Computed values

Q: What does HSE12s give for V$_{3}$PdN [No. 221]?
A: The theoretical band gap is 0.0 eV.